CuNiGe3O8 [Cm, #8], -2.25% biaxial strain in the (100) plane
functional: r2SCAN+rVV10
volume: 9.9 Å³/atom

Au2SiS3 [Cc, #9]
functional: r2SCAN+rVV10
computed band gap: 1.85 eV

Y2TeSeF2 [C2/m, #12]
functional: r2SCAN meta-GGA
formation energy: -3.01 eV/atom

Cd5ZnSe2Te4 [P3m1]
functional: Stillinger-Weber (force field)
shear modulus (Hill average): 22.82 GPa
Young's modulus (Hill average): 59.05 GPa
elastic constant C11: 82.10 GPa
elastic constant C12: 33.17 GPa
elastic constant C13: 29.50 GPa
elastic constant C33: 81.74 GPa

FrFeF6 [R-3, #148]
functional: DFT-LDA
largest spin moment on one atom: 2.223 μB

ScW2B6 [P6/mmm, #191]
functional: HSE06 hybrid DFT
remark: doubtful: it includes the strain energy of another functional's geometry
formation energy: -0.48 eV/atom

PdPtSi [F-43m]
functional: DFT-LDA
density of states within about 0.2 eV of the Fermi level: 0.446 states/eV per atom
mean Fermi velocity: 6.414 10⁵ m/s

Ga3Al2N4P [Cm, #8], +2% biaxial strain in the (010) plane, other dimensions held
functional: r2SCAN meta-GGA
energy relative to the unstrained cell: 12.32 meV/atom
mean in-plane stress, positive in tension: 7.636 GPa